Computed values

With PBEsol, we obtain for Mg5STe3Se (Cm) a formation energy of -1.00 eV per atom.
With r²SCAN+rVV10, we obtain for a Sb-on-In substitution (Sb_In) in wolframite-type InVO4 (P2/c) (on 1 of 4 sublattice sites) a substitution energy of 1.62 eV.
Calculations on MgCd7Se4Te4 (Cm) (close dopant pair) with LDA (remark: doubtful: it includes the strain energy of another functional's geometry) yield an interaction energy of the pair (negative for attraction) of -0.245 eV.
Calculations on Cu3VSSe3 (R3m) with HSE06 yield an electron effective mass of 1.80 electron masses.
Calculations on a (010)-oriented surface of Cs2Ge3Te5 (C2/m) (slab thickness = 8.7 Å) with r²SCAN+rVV10 yield an ionization energy of 4.28 eV.
Calculations on Cs4IrO4 (C2/m) with HSEsol (remark: doubtful: the run may have ended in a false, metastable or unconverged electronic or spin state) yield a largest spin moment on one atom of 0.492 μB.
With LDA, we obtain for an Al-on-Cd substitution (AlCd) in Ca2CdAsSb (Cmc2_1) (on 1 of 6 sublattice sites) (remark: doubtful: it includes the strain energy of another functional's geometry) a substitution energy of 0.33 eV.
With BLYP, we obtain for a (110)-oriented surface of Y5Ir4Ni (P4/mmm) (slab thickness = 4.7 Å) (remark: doubtful: it includes the strain energy of another functional's geometry) a surface energy of 0.96 J/m².
Calculations on Ir2PtAl3 (P4/mmm) with PBEsol yield a lattice constant a of 2.892 Å, a lattice constant c of 9.856 Å, a density of 13.30 g/cm³, a mean distance to the nearest neighbour of 2.604 Å and a mean distance from Al to its 12 nearest neighbours of 2.713 Å.
Calculations on a Pb-on-Mo substitution (PbMo) in Zn2Mo3O8 (P6_3mc) (on 1 of 6 sublattice sites) with r²SCAN+rVV10 (remark: doubtful: the cells may differ in a second way, such as a distortion that only some of them made, so their differences needn't come from the stated change) yield a substitution energy of 5.04 eV.
With PBEsol, we obtain for Ni3In (P6_3/mmc) a magnetic moment of 0.12 μB per atom.
Calculations on the (11-20) surface of NiAs-type TiSe (P63/mmc) (10.1 Å film) with v2-sregTM yield a density of states within about 0.2 eV of the Fermi level of 0.767 states/eV per atom.
With PET-OMAD-S (machine-learned potential), we obtain for a Sn-on-Bi substitution (SnBi) in Pt2BiTe3 (P-3m1) (on 1 of 6 sublattice sites) a substitution energy of -0.20 eV.
With PET-MAD-S 1.6 (machine-learned potential), we obtain for a vanadium-on-Ti substitution (site 2 of 2) in Ti3SnC (C2/m) (on 1 of 18 sublattice sites) (remark: doubtful) a substitution energy of 0.62 eV.
With PBEsol, we obtain for an As-on-S substitution (AsS) (next to 3 Cd and 3 Pb) in Pb3CdS2Se2 (R3m) (on 1 of 8 sublattice sites) (remark: doubtful) a net spin moment of the cell of 0.491 μB and a largest spin moment on one atom of 0.072 μB.
Calculations on Zr4AuIn3 (P4/mmm) with PBEsol yield a lowest optical phonon at the zone centre (negative if imaginary) of 54.13 cm⁻¹.
Calculations on a neutral vacant Ir site (VIr) (next to 2 In and 10 Ir) in Ir7In (Fm-3m) (32-atom supercell) with r2SCAN yield a mean outward shift of the defect site's first shell of neighbours of -0.015 Å and a largest shift of a host atom of 0.193 Å.
Calculations on a two-dimensional structure of Pd5BiSe2 (I4/mmm) (N = 3 layers) with LDA yield a density of states within about 0.2 eV of the Fermi level of 0.591 states/eV per atom.
Calculations on Cu2CdGeSSe3 (Cm) with PBEsol yield a formation energy of -0.35 eV per atom.
With r²SCAN+D3(BJ), we obtain for the (110) surface of NH4At (P-43m) (12.3 Å film) an electron affinity of 2.21 eV.
Calculations on TaW3Mo (Fmm2) with PBEsol yield a bulk modulus of 290 GPa.
Calculations on CsKCuBrCl6 (I-4m2) with HSE06 (remark: doubtful: the cell and its end members may not have kept one structure) yield an energy of mixing from Cs2CuBrCl6 and K2CuBrCl6 in the I4/mmm structure of 1.505 meV/atom.
With vdW-DF3-opt2, we obtain for HfZrMoN3 (P6_3mc) a density of states within about 0.4 eV of the Fermi level of 0.467 states/eV per atom.
With r2SCAN, we obtain for a Hf-on-Ti substitution (HfTi) in MgTiCu4In2 (P4/mmm) (on 1 of 4 sublattice sites) a substitution energy of -0.10 eV.
Calculations on neutral Hg on the Ag site (HgAg) in AgHg2I5 (P1) (32-atom simulation cell, with respect to the elemental phases) with PBEsol yield a formation energy of 0.64 eV.
With BEEF-vdW, we obtain for AgCu6Ga (Amm2) a density of states within about 0.4 eV of the Fermi level of 0.264 states/eV per atom.
With PBEsol, we obtain for a (110) film of Co4Ni (about 8 Å thick ({210} on the underlying cubic axes), with Fe for the outermost Co) a mean distance to the nearest neighbour of 2.376 Å, a height between the outermost atoms of 6.794 Å and a distance from a replaced site to the nearest atom of the rest of the film of 2.344 Å.
Calculations on a (11-20)-oriented surface of Co5Pd3 (P3m1) (slab thickness = 3.9 Å) with r2SCAN yield a magnetic moment of 1.40 μB per atom.
With mBEEF, we obtain for Pd2Ge2S4TeSe (Cm) (remark: doubtful) a hole mass (harmonic mean over directions) of 4.633 m_e.
With r²SCAN+rVV10, we obtain for a Na-on-Fe substitution (NaFe) in L12 Fe3Ge (on 1 of 24 sublattice sites) a density of states within about 0.4 eV of the Fermi level of 0.532 states/eV per atom, a spin polarisation near the Fermi level of -9.09 %, a net spin moment of the cell of 60.32 μB and a largest spin moment on one atom of 2.803 μB.
With PBEsol, we obtain for a (110)-oriented surface of MgCu2In (Fm-3m) (slab thickness = 8.9 Å) (remark: doubtful) a work function of 4.11 eV.
With r²SCAN+SOC, we obtain for a C-on-As substitution (CAs) (site 3 of 6) in In2GaAs3 (Pm) (on 1 of 12 sublattice sites) a computed gap between filled and empty levels of 0.000 eV.